Computed values

Ag$_2$PbMnBr$_8$ [P2/m, monoclinic] was studied in hybrid DFT (HSE06), where its theoretical band gap equals 0.00 eV.
Within DFT (r2SCAN), Sc$_6$Co$_5$ [Immm, orthorhombic] is found to have a plasma frequency of 2.37 eV, a rms Fermi velocity of 3.02 ×10⁵ m/s, a resistivity times mean free path of 29.3 ×10⁻¹⁶ Ω m², a lowest plasma frequency of 1.67 eV, a highest plasma frequency of 2.84 eV and a resistivity times mean free path along best axis of 23.7 ×10⁻¹⁶ Ω m².
Within DFT (r2SCAN), AlB2-type DyGa$_2$ is found to have a mean Bader charge (Dy) of 1.54 e and a mean Bader charge (Ga) of -0.77 e.
Au$_8$In$_2$Si [Cm, monoclinic] was studied in DFT (r2SCAN), where its field gradient Vzz (In) equals -6.27 ×10²¹ V/m², its field gradient's asymmetry (In) equals 0.57, its quadrupole coupling size (In) equals 117 MHz, its highest NQR line (In) equals 19.0 MHz, its field gradient Vzz (Si) equals 1.95 ×10²¹ V/m² and its field gradient's asymmetry (Si) equals 0.87.
HfTiCu$_3$ [P4/nmm, tetragonal] was studied in DFT (r2SCAN), where its plasma frequency equals 3.15 eV, its rms Fermi velocity equals 4.38 ×10⁵ m/s, its resistivity times mean free path equals 22.7 ×10⁻¹⁶ Ω m², its lowest plasma frequency equals 1.90 eV, its highest plasma frequency equals 3.61 eV and its resistivity times mean free path along best axis equals 17.2 ×10⁻¹⁶ Ω m².
Within r²SCAN+rVV10 shifted to the HSE06 gap, TlZnInBr$_4$ [P2$_1$/m, monoclinic] is found to have an onset of direct absorption at 1 per μm of 3.82 eV, a theoretical onset above band gap of 0.17 eV, an onset of direct absorption at 10 per μm of 4.13 eV, a direct absorption at 589 nm of 0.00 per μm and an efficiency of an ideal solar cell 0.5 μm thick by direct absorption of 0.3 %.
full-Heusler ScAu$_2$Al was studied in DFT (r2SCAN), where its states at Fermi level with spin-orbit coupling equals 0.44 per eV per atom.
Hf$_4$CuAu [P4/mmm, tetragonal] was studied in DFT (r2SCAN), where its states at the Fermi level equals 0.48 per eV per atom.
Within DFT (r2SCAN), Sc$_2$FeCu [Fm$\bar{3}$m, cubic] is found to have a mean Bader basin volume (Sc) of 11.3 Å³, a mean Bader basin volume (Fe) of 21.9 Å³ and a mean Bader basin volume (Cu) of 21.2 Å³.
Within DFT (r2SCAN), LiNbO3 [Amm2] is found to have a r2SCAN gap without the coupling of 2.53 eV. Measurements on LiNbO3 (trigonal, R3c) find a band gap of 4.0 eV.
Within DFT (r2SCAN), Pt$_3$CuAl$_2$ [P4/mmm, tetragonal] is found to have a volume of 14.0 Å³/atom.
Within r²SCAN+rVV10 shifted to the HSE06 gap, HgNF [P2$_1$/c, monoclinic] is found to have an onset of direct absorption at 1 per μm of 3.49 eV, a theoretical onset above band gap of 0.52 eV, an onset of direct absorption at 10 per μm of 3.51 eV, a direct absorption at 589 nm of 0.00 per μm and an efficiency of an ideal solar cell 0.5 μm thick by direct absorption of 1.1 %.